DFT results

orthorhombic LaZn2GaGe (Imm2, #44) | DFT-HSE06 | theoretical band gap 0.00 eV
rhombohedral ordered In0.8Ga0.2As0.8Sb0.2 (R3m, #160) | HSEsol | theoretical band gap 0.00 eV
monoclinic PbScO2F (P21/m, #11) | DFT-HSE06 | theoretical band gap 3.83 eV
HgP2 (C2/m) | DFT (LDA) | theoretical band gap 0.00 eV
orthorhombic CaCuGa2Si (Imm2, #44) | HSE12+SOC | theoretical band gap 0.00 eV
monoclinic NbNi4Ga (C2/m, #12), (010)-plane biaxial strain: +2%, cell clamped out of plane | DFT-HSE06 (remark: doubtful: it relaxed to a cell whose proportions differ from the given one's by over 8%) | theoretical band gap 0.00 eV
WPt5 (P-62m) | DFT-HSE06 | theoretical band gap 0.00 eV
tetragonal ordered Cs0.5Rb0.5CdBi (P4mm, #99) | optB88-vdW | theoretical band gap 0.00 eV
tetragonal ordered NaAl0.5Ga0.5S2 (I-4, #82) | DFT-r2SCAN | theoretical band gap 3.80 eV
orthorhombic Ag3NbS2Se2 (Cmm2, #35) | M06-SX | theoretical band gap 2.64 eV
orthorhombic ordered Sn0.5Si0.25Ge0.25 (Imm2, #44) | AM05 | theoretical band gap 0.00 eV
tetragonal NaTaN2 (I-42d, #122) | SCAN | theoretical band gap 3.09 eV
La2WN4 (Fddd) | DFT-PBEsol | theoretical band gap 1.43 eV
orthorhombic Ti2N (Cmcm, #63) | LDA (VWN) | theoretical band gap 0.00 eV
cubic NbCoSn (F-43m, #216) | DFT-PBEsol | theoretical band gap 1.01 eV
trigonal La2SSeH2 (P-3m1, #164) | GW (G₀W₀@HSE06) | theoretical band gap 3.49 eV